Computed values

When HfNbGa₂ (Amm2) is calculated with r2SCAN, the electrons per atom (filled shells, Ga 4p) is 2.3 and the band centre from the Fermi level (filled shells, Ga 4p) is -2.97 eV.
We ran r²SCAN+rVV10 on RbBiHgI₆ (P312) and found that its electrons per atom (filled shells, Rb 4p) is 6.0, its band centre from the valence band top (filled shells, Rb 4p) is -9.84 eV, its electrons per atom (filled shells, Bi 6s) is 2.0, its band centre from the valence band top (filled shells, Bi 6s) is -9.97 eV, its electrons per atom (filled shells, Bi 6p) is 2.3 and its electrons per atom (filled shells, Hg 5d) is 10.
We ran r2SCAN on MgCd₂O₃ (Cmc2₁) and found that its electrons per atom (filled shells, Cd 4d) is 9.9, its band centre from the valence band top (filled shells, Cd 4d) is -6.19 eV, its electrons per atom (filled shells, O 2p) is 5.4 and its band centre from the valence band top (filled shells, O 2p) is -1.57 eV.
When Li₃LaY₂Se₆ (C2/m) is calculated with r2SCAN, the electrons per atom (filled shells, La 5d) is 1.8, the electrons per atom (filled shells, La 4f) is 0.2, the band centre from the valence band top (filled shells, La 4f) is -1.10 eV, the electrons per atom (filled shells, Y 4d) is 1.8, the electrons per atom (filled shells, Se 4p) is 4.9 and the band centre from the valence band top (filled shells, Se 4p) is -1.71 eV.
When Sc4As2SeS (P2/m) is calculated with r2SCAN, the electrons per atom (filled shells, Se 4p) is 4.8, the band centre from the Fermi level (filled shells, Se 4p) is -5.03 eV, the electrons per atom (filled shells, S 3p) is 4.8 and the band centre from the Fermi level (filled shells, S 3p) is -5.25 eV.
When SbP₄O₁₂ (C2/c) is calculated with r2SCAN, the electrons per atom (filled shells, Sb 5s) is 1.3, the band centre from the Fermi level (filled shells, Sb 5s) is -7.93 eV, the electrons per atom (filled shells, Sb 5p) is 1.1, the band centre from the Fermi level (filled shells, Sb 5p) is -8.14 eV, the electrons per atom (filled shells, P 3p) is 1.0 and the band centre from the Fermi level (filled shells, P 3p) is -7.31 eV.
We ran r2SCAN on BaGa2Sn (Pnma) and found that its electrons per atom (filled shells, Ba 5p) is 5.9, its band centre from the Fermi level (filled shells, Ba 5p) is -13.92 eV, its electrons per atom (filled shells, Ga 4s) is 1.2, its band centre from the Fermi level (filled shells, Ga 4s) is -6.34 eV, its electrons per atom (filled shells, Ga 4p) is 2.4 and its band centre from the Fermi level (filled shells, Ga 4p) is -3.01 eV.
When Cs3SbAt (C2/m) is calculated with r²SCAN+rVV10, the electrons per atom (filled shells, Cs 5p) is 6.0, the band centre from the valence band top (filled shells, Cs 5p) is -10.30 eV, the electrons per atom (filled shells, Sb 5s) is 1.8, the band centre from the valence band top (filled shells, Sb 5s) is -7.89 eV, the electrons per atom (filled shells, Sb 5p) is 4.4 and the band centre from the valence band top (filled shells, Sb 5p) is -1.07 eV.
We ran r²SCAN+rVV10 on Ni₅PtTe₁₂ (C2/m) and found that its electrons per atom (filled shells, Te 5p) is 4.2 and its band centre from the Fermi level (filled shells, Te 5p) is -3.59 eV.
When Ba₂Zn₂Ga (C2/m) is calculated with r2SCAN, the electrons per atom (filled shells, Ba 5p) is 6.0, the band centre from the Fermi level (filled shells, Ba 5p) is -14.05 eV, the electrons per atom (filled shells, Zn 3d) is 10, the band centre from the Fermi level (filled shells, Zn 3d) is -7.20 eV, the electrons per atom (filled shells, Ga 4s) is 1.7 and the band centre from the Fermi level (filled shells, Ga 4s) is -5.72 eV.
When Cu₃GeS₄ (I4̄2m) is calculated with r2SCAN, the electrons per atom (filled shells, Cu 3d) is 9.6, the band centre from the Fermi level (filled shells, Cu 3d) is -2.20 eV, the electrons per atom (filled shells, Ge 4s) is 1.3, the band centre from the Fermi level (filled shells, Ge 4s) is -10.50 eV, the electrons per atom (filled shells, Ge 4p) is 2.2 and the electrons per atom (filled shells, S 3p) is 4.7.
When MgHf₂P₃ (P3̄m1) is calculated with r2SCAN, the electrons per atom (filled shells, Hf 5d) is 3.0, the electrons per atom (filled shells, P 3p) is 4.1 and the band centre from the Fermi level (filled shells, P 3p) is -3.52 eV.
When La₂AgGa₃ (Fmmm) is calculated with r2SCAN, the electrons per atom (filled shells, La 5d) is 2.0, the band centre from the Fermi level (filled shells, La 5d) is -1.92 eV, the electrons per atom (filled shells, La 4f) is 0.1, the band centre from the Fermi level (filled shells, La 4f) is -1.39 eV, the electrons per atom (filled shells, Ag 4d) is 9.7 and the band centre from the Fermi level (filled shells, Ag 4d) is -5.20 eV.
When La₃BiO₇ (Cmcm) is calculated with r2SCAN, the electrons per atom (filled shells, La 5d) is 1.1, the band centre from the valence band top (filled shells, La 5d) is -1.99 eV, the electrons per atom (filled shells, La 4f) is 0.2, the band centre from the valence band top (filled shells, La 4f) is -1.04 eV, the electrons per atom (filled shells, Bi 6s) is 1.0 and the band centre from the valence band top (filled shells, Bi 6s) is -8.60 eV.
We ran r2SCAN on TiPd₆Al₂ (C2/m) and found that its electrons per atom (filled shells, Ti 3d) is 2.7, its band centre from the Fermi level (filled shells, Ti 3d) is -2.81 eV, its electrons per atom (filled shells, Pd 4d) is 9.3, its band centre from the Fermi level (filled shells, Pd 4d) is -3.37 eV, its electrons per atom (filled shells, Al 3p) is 2.2 and its band centre from the Fermi level (filled shells, Al 3p) is -3.62 eV.
We ran r2SCAN on SrPd₄Si₄ (I4/m) and found that its electrons per atom (filled shells, Pd 4d) is 9.3, its band centre from the Fermi level (filled shells, Pd 4d) is -4.66 eV, its electrons per atom (filled shells, Si 3p) is 2.9 and its band centre from the Fermi level (filled shells, Si 3p) is -4.54 eV.